Computed values

compound  symmetry  system  theory  remark  result
La2Au4InGa3  P-4m2  neutral Au vacancy (site 3 of 3), 30-atom cell  r2SCAN  -  density of states within about 0.4 eV of the Fermi level 0.529 states/eV per atom
Fe3Al2Si  P6_3/mmc  neutral aluminum monovacancy, supercell of 36 atoms  PBEsol  -  mean outward shift of the defect site's first shell of neighbours -0.027 Å; largest shift of a host atom 0.287 Å
periclase (magnesium oxide)  -  tin on the magnesium site, 1 of 16 replaced  PBEsol  -  substitution energy 6.1 eV
SrRuAgP  P4/nmm  neutral ruthenium monovacancy, supercell of 32 atoms  r2SCAN-L  -  density of states within about 0.4 eV of the Fermi level 0.454 states/eV per atom
scheelite gadolinium niobate(1 0 1) surface  -  14.2-Å-thick slab  r2SCAN  -  largest spin moment on one atom 6.937 μB
Co8NiAg  P3m1  -  PET-OMat-S (machine-learned potential)  -  bulk modulus 171 GPa
NbRuCo  -  slab cut parallel to the (11-20) plane, thickness ≈ 8 Å, Ni substituted for the outermost Co  r2SCAN  -  density of states within about 0.2 eV of the Fermi level 0.823 states/eV per atom
YRh2Pt  C2/m  neutral yttrium monovacancy (20-fold site), supercell of 36 atoms  PBEsol  -  density of states within about 0.4 eV of the Fermi level 0.792 states/eV per atom
Rh5Cu(0 1 0) surface  C2/m  3.8-Å-thick slab  BEEF-vdW  doubtful: it includes the strain energy of another functional's geometry  surface energy 2.2 J/m²
Pd5Ag2Te  I4mm  neutral tellurium monovacancy, supercell of 32 atoms  r2SCAN+D3(BJ)  -  density of states within about 0.4 eV of the Fermi level 0.494 states/eV per atom
Th2Ge(1 0 1) surface  I4/mcm  11.6-Å-thick slab  N12  doubtful: it includes the strain energy of another functional's geometry  surface energy 1.5 J/m²
Ba2LuBiO6  C2/m  silicon on the bismuth site, 1 of 4 replaced  r2SCAN  -  calculated widest gap near the Fermi level 1.962 eV; calculated gap between filled and empty levels 0.084 eV
Ag3Bi3ZrS8  R-3m  -  HSE06  -  calculated widest gap near the Fermi level 1.272 eV; calculated gap between filled and empty levels 1.272 eV
NiO2F  C222_1  neutral oxygen self-interstitial, supercell of 32 atoms  PBEsol+DMFT  -  largest lasting moment of a d shell in the paramagnet 1.541 μB; largest instantaneous moment of a d shell 1.749 μB
Fe3SnGe  -  slab cut parallel to the (10-11) plane, ~8 Å thick, indexed on the ordered crystal's axes, outermost Fe replaced by Ru  PBEsol  -  mean distance to the nearest neighbour 2.486 Å; height between the outermost atoms 7.570 Å; distance from a replaced site to the nearest atom of the rest of the film 2.465 Å
K2SrThSe4  P2/m  arsenic on the selenium site (next to 3 K, 2 Sr and 1 Th), 1 of 16 replaced  HSE06  -  calculated gap between filled and empty levels 1.134 eV; net spin moment of the cell 1 μB; largest spin moment on one atom 0.573 μB